{"compound": "rhombohedral KPrS₂", "space_group": "R3̄m, #166", "system": "(101̄1) surface plane, terminated by a half layer of K over S, from the bulk band edges", "method": "HSE06", "remark": "4f levels left out", "EA [eV]": 2.11}
{"compound": "SrFe3(P2O7)2", "space_group": "P21/c", "system": "(010) surface, ending in O (out of FeO2) over O, P, O, FeO (out of FeO2) and O, from the bulk band edges", "method": "HSE06", "EA [eV]": 3.50}
{"compound": "monoclinic Ba₈N₇Ni₆", "space_group": "C2/c, #15", "system": "(111̄) surface plane, terminated by a half layer of Ba over BaNi and N, from the bulk band edges", "method": "HSE06", "EA [eV]": 2.04}
{"compound": "tetragonal F₄Mn", "space_group": "I4₁/a, #88", "system": "(110) surface plane, terminated by a half layer of F over a half layer of F, F and F, from the bulk band edges", "method": "r2SCAN+U", "EA [eV]": 8.80}
{"compound": "trigonal O₉Ta₂Zn₄", "space_group": "P3̄c1, #165", "system": "(101̄1) surface plane, terminated by O (out of 3 O) over Zn (out of Zn₂Ta), O, 2 O, ZnTa (out of Zn₂Ta), 2 O (out of 3 O) and Zn₂Ta, from the bulk band edges", "method": "HSE06", "EA [eV]": 3.09}
{"compound": "rhombohedral B₆Ba₇O₁₈Pd", "space_group": "R3̄, #148", "system": "(112̄0) surface plane, terminated by a half layer of Ba₂O₂ over Ba, from the bulk band edges", "method": "r2SCAN", "EA [eV]": 1.89}
{"compound": "BiNiO3", "space_group": "P-1", "system": "(-112) surface, ending in 2 O over 2 O and O, from the bulk band edges", "method": "r2SCAN+U", "EA [eV]": 5.13}
{"compound": "tetragonal H₈Li₃N₄Na", "space_group": "I4̄, #82", "system": "(112) surface plane, terminated by LiH over LiH and NH₂, from the bulk band edges", "method": "r2SCAN", "EA [eV]": 1.31}